{"compound": "Ba2H3NO6", "space_group": "P-62m, no. 189", "system": "+3.6% (0001) biaxial strain", "method": "WC", "energy relative to the unstrained cell [meV/atom]": 10.34, "mean in-plane stress, positive in tension [GPa]": 3.443}
{"compound": "C2N3Zr5", "space_group": "C2/m, no. 12", "system": "under uniaxial strain of -0.75% in the [100] direction", "method": "SevenNet-0 (machine-learned potential)", "energy relative to the unstrained cell [meV/atom]": 0.713, "uniaxial stress, positive in tension [GPa]": -2.401}